DFT results

| Crystal | Space group | System | Method | Result | expt. |
|---|---|---|---|---|---|
| orthorhombic TiTaGe2 | Pmmm, #47 | - | r2SCAN | density ρ 9.528 g/cc; average distance from each atom to its closest neighbor 2.626 Å; cell parameter a 3.647 Å; b-axis length 3.780 Å; unit-cell edge length c 4.729 Å; average distance from the Ge site to its 12 nearest neighbors 2.880 Å | - |
| monoclinic Ge3S5Se | Cm, #8 | - | r2SCAN+D3(BJ) | density ρ 4.158 g/cc; average distance from each atom to its closest neighbor 2.410 Å; cell parameter a 13.30 Å; b-axis length 3.441 Å; unit-cell edge length c 8.410 Å; cell angle beta (conventional cell) 108.4 deg | - |
| GaB3As3Sb | Cm | - | r2SCAN | density ρ 5.496 g/cc; average distance from each atom to its closest neighbor 2.166 Å; cell parameter a 12.07 Å; b-axis length 3.582 Å; unit-cell edge length c 6.368 Å; cell angle beta (conventional cell) 99.97 deg | - |
| WN | Pm-3m | +2% biaxial strain in the (001) plane | r2SCAN | density ρ 13.83 g/cc; average distance from each atom to its closest neighbor 2.055 Å; shortest W–neighbor distance in the first coordination shell 2.037 Å; first-shell W bond distance (max.) 2.091 Å; strain along the (001) plane normal -0.644 % | unstrained WN (phase not stated): density = 15940 kg/m³, or 15.94 g/cm³ |
| tetragonal NiAg8 | I4/mmm, #139 | - | r2SCAN | density ρ 10.32 g/cc; average distance from each atom to its closest neighbor 2.808 Å; average distance from the Ni site to its 12 nearest neighbors 2.814 Å | - |
| half-Heusler GdPdSb | - | - | PBEsol | density ρ 9.103 g/cc; average distance from each atom to its closest neighbor 2.837 Å; cell parameter a 6.552 Å; average distance from the Gd site to its 4 nearest neighbors 2.837 Å | - |
| monoclinic In3BSbPAs2 | Cm, #8 | - | r2SCAN | density ρ 5.434 g/cc; average distance from each atom to its closest neighbor 2.375 Å; cell parameter a 13.61 Å; b-axis length 4.122 Å; unit-cell edge length c 7.244 Å; cell angle beta (conventional cell) 98.41 deg | - |
| Sc6CoPtCu4 | C2/m | - | PBEsol | density ρ 6.584 g/cc; average distance from each atom to its closest neighbor 2.734 Å; cell parameter a 9.063 Å; b-axis length 6.381 Å; unit-cell edge length c 7.152 Å; cell angle beta (conventional cell) 108.4 deg | - |
| CuGeP2 | I-42d | - | r2SCAN | density ρ 4.427 g/cc; average distance from each atom to its closest neighbor 2.272 Å; cell parameter a 5.324 Å; unit-cell edge length c 10.49 Å; average distance from the Cu site to its 4 nearest neighbors 2.249 Å | - |
| tetragonal Hf4RuCo | I422, #97 | - | r2SCAN | density ρ 12.90 g/cc; average distance from each atom to its closest neighbor 2.716 Å; cell parameter a 6.287 Å; unit-cell edge length c 5.694 Å; average distance from the Hf site to its 4 nearest neighbors 2.716 Å | - |
| Al2SbBi | I-42d | - | r2SCAN | density ρ 5.184 g/cc; average distance from each atom to its closest neighbor 2.700 Å; cell parameter a 6.271 Å; unit-cell edge length c 12.53 Å; average distance from the Al site to its 4 nearest neighbors 2.715 Å | - |
| TiAg | P-6m2 | 1 + 1 superlattice | PBEsol | density ρ 7.880 g/cc; average distance from each atom to its closest neighbor 2.803 Å; cell parameter a 2.803 Å; unit-cell edge length c 4.821 Å; average distance between Ti and its 12 nearest neighbours 2.854 Å; average distance between Ag and its 12 nearest neighbours 2.854 Å | - |